DFT results

compound	system	functional	remark	result
amorphous Si₃N₄ surface with 4.3 NH₂ nm⁻² and 4.3 NH nm⁻²	reaction N-H* + HfCl4 → N-HfCl3* + HCl at a full inhibitor layer of 2,2,6,6-tetramethyl-3,5-heptanedione (enol) (bound by Hthd + NH2* → C11H19O2* + NH3; 1.7 per nm²), less one molecule per cell,, 1.16 nm² cell	r2SCAN+rVV10	not checked against measurements; its edge-sharing tetrahedra may be unusually reactive; one patch of a glass that a learned potential made; the reference layer relaxed to a lower form; the slab has a lower form	transition-state level, with the zero of energy at the separated reactants -0.70 eV; ΔE‡ (from the adsorbed state) 1.26 eV; TS energy on the inhibited surface relative to that on the uninhibited surface, each at its best site 0.59 eV; reaction energy before product desorption, relative to the separated reactants -0.97 eV; net reaction energy with reactants and products at infinite separation -0.54 eV
amorphous SiO₂ surface bearing 4.1 OH groups per nm²	reaction O-H* + RuCp2 → O-Ru(C5H5)* + CpH (RuCp2 = bis(cyclopentadienyl)ruthenium) at a full inhibitor layer of (dimethylamino)trimethylsilane (bound by SiMe3(NMe2) + H* → SiC3H9* + C2H7N; 2.8 per nm²), 1.45 nm² cell	r2SCAN+rVV10	not checked against measurements; one patch of a glass that a learned potential made; the slab has a lower form	transition-state level, with the zero of energy at the separated reactants 3.33 eV; ΔE‡ (from the adsorbed state) 3.86 eV; TS energy on the inhibited surface relative to that on the uninhibited surface, each at its best site 2.74 eV; reaction energy before product desorption, relative to the separated reactants 2.46 eV; net reaction energy with reactants and products at infinite separation 2.20 eV
clean W(110)	reaction Hf(NMe2)4 → Hf(NMe2)3* + NMe2* (Hf(NMe2)4 = tetrakis(dimethylamido)hafnium) at a full inhibitor layer of ethanethiol (bound by EtSH → C2H5S* + ½ H2; 6.1 per nm²), 1.48 nm² cell	r2SCAN+rVV10	not checked against measurements; from a constrained structure, not a true saddle; the inhibitors move aside, over an unknown barrier	transition-state level, with the zero of energy at the separated reactants 3.15 eV; ΔE‡ (from the adsorbed state) 3.70 eV; TS energy on the inhibited surface relative to that on the uninhibited surface, each at its best site 6.73 eV
bare a-Al₂O₃	reaction MoF6 → MoF5* + F*, 1.11 nm² cell	rev-vdW-DF2//r2SCAN+rVV10	r2SCAN+rVV10 missed its lab check on barriers; a higher saddle may lie on the way; one patch of a glass that a learned potential made	transition-state level, with the zero of energy at the separated reactants -2.07 eV
clean Ru(0001)	reaction Ru(PhEt)(Et-chd) → Ru(PhEt)* + Et-chd* (Ru(PhEt)(Et-chd) = (1-ethyl-1,4-cyclohexadiene)(ethylbenzene)ruthenium) at a full inhibitor layer of butanal (bound by butanal → C4H7O* + ½ H2; 3.8 per nm²), 1.57 nm² cell	rev-vdW-DF2//r2SCAN+rVV10	not checked against measurements; a surface atom is drawn up, over an unknown barrier; from a constrained structure, not a true saddle; its electronic state is in doubt; the inhibitors move aside, over an unknown barrier	transition-state level, with the zero of energy at the separated reactants 4.83 eV; ΔE‡ (from the adsorbed state) 5.61 eV; TS energy on the inhibited surface relative to that on the uninhibited surface, each at its best site 6.49 eV
amorphous HfO₂ surface bearing 6.7 OH groups per nm²	reaction O-[C3H9Si]* + Hf(NMe2)4 → O-Hf(NMe2)3* + [C3H9Si]NMe2 (Hf(NMe2)4 = tetrakis(dimethylamido)hafnium) at a full inhibitor layer of (dimethylamino)trimethylsilane (bound by SiMe3(NMe2) + H* → SiC3H9* + C2H7N; 2.5 per nm²), less one molecule per cell,, 1.19 nm² cell	rev-vdW-DF2//r2SCAN+rVV10	not checked against measurements; from a constrained structure, not a true saddle; one patch of a glass that a learned potential made; other bonds change too	transition-state level, with the zero of energy at the separated reactants 0.65 eV; ΔE‡ (from the adsorbed state) 1.55 eV